First-principles data

* clean RuAl(110) surface, Cl atom (in Cl4W; bonded to W; one of 2 alike) of reacted WCl6 (split into Cl4W (on Al and Ru) and 2 × Cl (on Al and Ru)), adsorption density 1.00 nm⁻²: PBEsol ΔSCF on r2SCAN+rVV10 geometries (remark: not checked against measurements; other products may be lower) Cl 2p3/2 binding energy shift relative to Cl bonded to W in gas-phase WCl<sub>6</sub> (work function of the adsorbate-free surface added) -2.17 eV
* bare anatase TiO2(101), Cl atom (bonded to Ti of the surface) of reacted MoOCl4 (split into Cl3MoO (on O and Ti) and Cl (on Ti)), coverage 0.86 per nm²: r2SCAN ΔSCF on r2SCAN+rVV10 geometries (remark: not checked against measurements; other products may be lower) ΔBE(Cl 2p3/2) vs. Cl bonded to Mo in MoOCl<sub>4</sub>(g) -2.63 eV, initial-state Cl 2p3/2 chemical shift referenced to Mo-bonded Cl in the free MoOCl<sub>4</sub> molecule -1.50 eV, Cl 2p3/2 BE shift due to final-state effects, referenced to Cl bound to Mo in MoOCl<sub>4</sub> vapor -1.13 eV